First-principles data

| Crystal | Symmetry | System | Theory | Remark | Result |
|---|---|---|---|---|---|
| Cu2MnGeS4 | Pmn21 | (010) surface | r2SCAN | - | ionization potential 5.3 eV |
| SrAlSi₅O₂N₇(021) surface | P1, No. 1 | - | r2SCAN | may be polar | E_surf 2.1 J/m^2 |
| Sr₃RhSn₃ | Imm2, No. 44 | - | r2SCAN | - | magnetization M 0.0 μ_B/atom |
| half-Heusler TiPtSn | - | - | r2SCAN+rVV10 | - | enthalpy of formation -0.9 eV/atom |
| NiMnF₆ | R3̄, No. 148 | - | r2SCAN+U | - | shear modulus of elasticity 40 GPa; Young's modulus E 89 GPa |
| NaMnIO₆ | P312, No. 149 | - | r2SCAN+U | - | bulk modulus 68 GPa |
| juangodoyite Na₂Cu(CO₃)₂ | P2₁/c, No. 14 | - | r2SCAN+rVV10 | - | enthalpy of formation -1.6 eV/atom |
| Sr5B4SeO14 | P4/mnc | - | HSE06 | - | calculated band gap 4.2 eV |